Within optPBE-vdW, a neutral titanium monovacancy (V_Ti) (site 3 of 4) in Ti6Hf2C5 (Cm) (26-atom cell, from the pure elements) (remark: doubtful: it includes the strain energy of another functional's geometry) is found to have a defect formation energy of 5.68 eV.
Within r²SCAN, a neutral aluminum monovacancy (V_Al) in Al3NiRhIrZr3 (P3) (27-atom cell, from the pure elements) is found to have a defect formation energy of 2.90 eV.